Simulation summary

crystal & case & functional & remark & ⁷¹Ga quadrupolar coupling constant C_Q [MHz] & electric-field-gradient (EFG) asymmetry η \\
\hline
low-density non-crystalline InGaZnO$_{4}$ (mass density 5.24 g/cm³) & Ga atom (bonded to 4 O at 1.81 to 1.89 Å) (the 3rd highest in coupling of 3 such), defect-free quenched configuration #1 & r²SCAN & such values missed their lab check; a learned potential made the glass & -15.3 & 0.71 \\